Crystal & Symmetry & System & Theory & Remark & Result \\
\hline
BiNiO3 & R3c & - & PET-OMAD-S (machine-learned potential) & - & lowest q = 0 optical phonon frequency ν_opt (minus sign if imaginary) 95.01 1/cm \\
AlYN2 & I4_1/amd & same cell size and shape as YScN2 & PET-OMat-S (machine-learned potential) & - & lowest q = 0 optical phonon frequency ν_opt (minus sign if imaginary) -273.8 1/cm \\
Al2NP & P3m1 & (0001) biaxial strain, ε = -1.2% & PET-OMat-S (machine-learned potential) & - & lowest q = 0 optical phonon frequency ν_opt (minus sign if imaginary) 160.8 1/cm \\
Cu2SeTe & P-6m2 & +0.8% strain applied along the [0001] axis & PBEsol & - & lowest q = 0 optical phonon frequency ν_opt (minus sign if imaginary) 91.64 1/cm \\
tetragonal LaC2 & I4/mmm & +0.8% uniaxial strain along [001] & PBEsol & - & lowest q = 0 optical phonon frequency ν_opt (minus sign if imaginary) 293.4 1/cm \\
SC16 GaAs & Pa-3 & - & revPBE & doubtful & lowest q = 0 optical phonon frequency ν_opt (minus sign if imaginary) 61.91 1/cm \\
Ru6MoW & P-6m2 & - & PBEsol & - & lowest q = 0 optical phonon frequency ν_opt (minus sign if imaginary) 112.0 1/cm \\
InBNAs & R3m & - & LDA & - & lowest q = 0 optical phonon frequency ν_opt (minus sign if imaginary) 106.6 1/cm \\
SnGe2O6 & C222 & same cell size and shape as TiGe2O6 & MACE-MPA-0 (machine-learned potential) & - & lowest q = 0 optical phonon frequency ν_opt (minus sign if imaginary) -124.3 1/cm \\
R8 Si & R-3 & +0.5% uniaxial strain along [0001] & r2SCAN & - & lowest q = 0 optical phonon frequency ν_opt (minus sign if imaginary) 152.2 1/cm \\
HfSiC2 & Pm & - & PET-MAD-S 1.6 (machine-learned potential) & - & lowest q = 0 optical phonon frequency ν_opt (minus sign if imaginary) 53.05 1/cm \\
LiO & P4_2/mmc & same cell size and shape as AgO & PBEsol & - & lowest q = 0 optical phonon frequency ν_opt (minus sign if imaginary) -136.7 1/cm \\
HgCdSSe & R3m & (0001) biaxial strain, ε = -2% & PBEsol & - & lowest q = 0 optical phonon frequency ν_opt (minus sign if imaginary) 26.79 1/cm \\
cubic AlN & F-43m & (111) biaxial strain, ε = +1% & PBE+D3(BJ)-ATM & - & lowest q = 0 optical phonon frequency ν_opt (minus sign if imaginary) 634.1 1/cm \\
SnGePb3 & Cm & - & PET-OMat-S (machine-learned potential) & - & lowest q = 0 optical phonon frequency ν_opt (minus sign if imaginary) 16.40 1/cm \\
Sn8AuCu & C222 & - & SevenNet-0 (machine-learned potential) & - & lowest q = 0 optical phonon frequency ν_opt (minus sign if imaginary) 20.04 1/cm \\
Ta2LiKO6 & R32 & - & MACE-MPA-0 (machine-learned potential) & - & lowest q = 0 optical phonon frequency ν_opt (minus sign if imaginary) -181.3 1/cm \\
CuLiSi & P-62m & - & PBEsol & - & lowest q = 0 optical phonon frequency ν_opt (minus sign if imaginary) 127.9 1/cm \\
anatase TiO2 & I41/amd & -2.25% uniaxial strain along [001] & rev-vdW-DF2 & - & lowest q = 0 optical phonon frequency ν_opt (minus sign if imaginary) 119.4 1/cm \\
Ga2AlYN4 & Cm & - & PET-OMAD-S (machine-learned potential) & - & lowest q = 0 optical phonon frequency ν_opt (minus sign if imaginary) 107.2 1/cm \\
MoReS4 & P-6m2 & - & rev-vdW-DF2 & - & lowest q = 0 optical phonon frequency ν_opt (minus sign if imaginary) 30.40 1/cm \\
FeCdSeTe & R3m & - & PET-OMat-S (machine-learned potential) & not the ground state & lowest q = 0 optical phonon frequency ν_opt (minus sign if imaginary) 38.46 1/cm \\
MoWS3Se & P3m1 & pressure: 3 GPa & PBE+D3(BJ) & - & lowest q = 0 optical phonon frequency ν_opt (minus sign if imaginary) 39.78 1/cm \\
Sc3BSn & Pm-3m & -2% strain applied along the [111] axis & PET-OMat-S (machine-learned potential) & - & lowest q = 0 optical phonon frequency ν_opt (minus sign if imaginary) 127.0 1/cm \\
PtRh & R-3m & (0001) biaxial strain, ε = -1.6% & PET-MAD-S 1.6 (machine-learned potential) & - & lowest q = 0 optical phonon frequency ν_opt (minus sign if imaginary) 124.0 1/cm \\
anti-ReO3 Cu3N & - & -2.4% strain applied along the [001] axis & PET-MAD-S 1.6 (machine-learned potential) & - & lowest q = 0 optical phonon frequency ν_opt (minus sign if imaginary) 48.86 1/cm \\
CdMgAs2O7 & C2 & - & MACE-MPA-0 (machine-learned potential) & - & lowest q = 0 optical phonon frequency ν_opt (minus sign if imaginary) -64.47 1/cm \\
Al6Ni2Ru & P-3m1 & - & PET-OMat-S (machine-learned potential) & - & lowest q = 0 optical phonon frequency ν_opt (minus sign if imaginary) 78.13 1/cm \\
CaSi6N8 & Imm2 & - & PET-OMat-S (machine-learned potential) & - & lowest q = 0 optical phonon frequency ν_opt (minus sign if imaginary) -65.39 1/cm \\
Al2PAs & P-4m2 & - & PBE & - & lowest q = 0 optical phonon frequency ν_opt (minus sign if imaginary) 120.7 1/cm; ⟨ε_∞⟩ 8.794; isotropically averaged refractive index n(λ → ∞) 2.965 \\
Ge5Sn & P-62m & - & LDA & - & lowest q = 0 optical phonon frequency ν_opt (minus sign if imaginary) 47.98 1/cm \\
rhombohedral Sb & R-3m & -1.5% strain applied along the [1-100] axis & r2SCAN & - & lowest q = 0 optical phonon frequency ν_opt (minus sign if imaginary) 107.7 1/cm \\